Calculated properties

When the (11-20) surface of InAl2BP4 (P3m1) (7.5 Å film) is calculated with PBE0@PBE, the electron affinity is 3.30 eV.
When the (111) face of cubic SrF₂ (film thickness 6.7 Å) is calculated with PBEsol+D3(BJ), the electron affinity is 0.41 eV.
We ran LDA on the (110) face of AgCu₃O₂ (Cmce) (film thickness 8.7 Å) and found that its electron affinity is 5.60 eV.
We ran r2SCAN on the (110) face of ordered Mg₀.₅Zn₀.₅Se (P4/mmm) (film thickness 10.9 Å) and found that its electron affinity is 5.13 eV.
When a 2D sheet of ordered In₀.₅Ga₀.₅Se (C2/m) (3 layers thick) is calculated with PBE+D3(BJ), the electron affinity is 4.31 eV.
When the (110) face of zinc-blende AlAs (F-43m) (film thickness 16.2 Å) is calculated with HSE06@PBE, the electron affinity is 4.05 eV. Measurements on AlAs (zincblende, F-43m) find an electron affinity of 3.51 eV (298 K).
We ran r²SCAN+D3(BJ) on the (110) face of chalcopyrite Ga₀.₅Al₀.₅P (film thickness 5.8 Å) and found that its electron affinity is 5.01 eV.
When the (110) face of orthorhombic tridymite (SiO₂) (C222₁) (film thickness 4.4 Å) is calculated with r2SCAN, the electron affinity is 2.32 eV. In the lab, SiO2 (amorphous) shows an electron affinity of 0.9 eV (300 K, approximate).
We ran r2SCAN on a (11-20) film of ScAlN2 (about 9 Å thick ({110} on the underlying cubic axes), with Ga for the outermost Al) and found that its electron affinity is 2.78 eV.
When a 2D sheet of NiClBr (R3m) (1-layer) is calculated with PBE+D2 (remark: doubtful), the electron affinity is 5.05 eV.
When a (001) film of Cu2S (about 8 Å thick, with Li for the outermost Cu) is calculated with HSE06, the electron affinity is 2.17 eV.
We ran PBE on the (11-20) face of InGaNAs (P3m1) (film thickness 7.5 Å) and found that its electron affinity is 4.44 eV.
When a (11-20)-cut slab of CdS (thickness ≈ 8 Å) is calculated with HSE06@PBE, the electron affinity is 4.11 eV.
We ran WC on the (110) face of half-Heusler TiCoSb (film thickness 12.5 Å) and found that its electron affinity is 4.13 eV.
We ran HSE06@PBE on the (001) face of rutile SnO₂ (film thickness 8.0 Å) and found that its electron affinity is 5.67 eV. As measured, SnO2 (P42/mnm) has an electron affinity of 4.5 eV.
We ran HSE06 on a 2D sheet of InS and found that its electron affinity is 4.01 eV.
When a (100)-cut slab of RbC₂N₃ (thickness ≈ 9 Å) is calculated with PBEsol, the electron affinity is 1.76 eV.
We ran HSE06@PBE on a 2D sheet of PbCdTe₂ (R3m) (3 layers thick) (remark: doubtful: the k-mesh, or the interpolation on it, may be too coarse) and found that its electron affinity is 4.43 eV.
When the (100) surface of ZnO (P42/mnm) (8.3 Å film) is calculated with PBE0@PBE, the electron affinity is 3.77 eV. As measured, ZnO (P63mc) has an electron affinity of 4.35 eV (approximate).
We ran revPBE on a neutral selenium-on-sulfur antisite (SeS) (site 2 of 3) in a sheet of ordered WS₁.₅Se₀.₅ (supercell size: 36 atoms) (remark: doubtful) and found that its electron affinity is 3.21 eV.
When a 2D sheet of GaSe (C2/m) (2 layers thick) is calculated with r²SCAN+D3(BJ), the electron affinity is 3.62 eV. When GaSe (phase not stated) is measured, the electron affinity is 3.35 eV.
When a (110) film of Cs2PtBr6 (about 8 Å thick, with I for the outermost Br) is calculated with r²SCAN+rVV10, the electron affinity is 4.83 eV.
We ran LDA on a neutral missing tellurium atom (VTe) (next to 2 Bi and 1 Sb) in a sheet of BiSbTe₃ (supercell size: 20 atoms) (remark: doubtful) and found that its electron affinity is 4.61 eV.
When the (100) face of In₃PAs₂ (Imm2) (film thickness 4.3 Å) is calculated with PBE, the electron affinity is 3.46 eV.
We ran SCAN on the (001) face of MgGeO₂ (Pnma) (film thickness 5.0 Å) and found that its electron affinity is 2.93 eV.
We ran PBE+D3(BJ) on the (11-20) face of InAlPAs (R3m) (film thickness 12.2 Å) and found that its electron affinity is 3.96 eV.
We ran HSE03 on a 2D sheet of GaGeTe and found that its electron affinity is 3.72 eV.
When the (11-20) face of KYF₄ (R-3m) (film thickness 5.9 Å) is calculated with HSE06@PBE, the electron affinity is 1.28 eV.
We ran PBEsol on the (100) surface of In3P2Sb (I-4m2) (4.3 Å film) and found that its electron affinity is 3.74 eV.
We ran r2SCAN on the (001) face of LiScO₂ (P4₁2₁2) (film thickness 4.9 Å) and found that its electron affinity is 1.36 eV.
When the (11-20) surface of wurtzite CdO (P63mc) (7.3 Å film) is calculated with HSEsol, the electron affinity is 4.99 eV.
When the (11-20) face of YAlN₂ (P3m1) (film thickness 5.2 Å) is calculated with PBE0@PBE, the electron affinity is 1.79 eV.